Simulation summary

Task: estimate the r2SCAN+rVV10 result for SnLa₃O [C2/m, monoclinic].
Answer: bare Drude plasma energy 2.70 eV, minimum Drude plasma frequency over polarization directions 2.47 eV, lowest bulk plasmon energy 8.19 eV, solar absorptivity of the opaque material 48 %, visible light transmittance of a 10 nm film 31 % and hyperbolic bandwidth 0.00 eV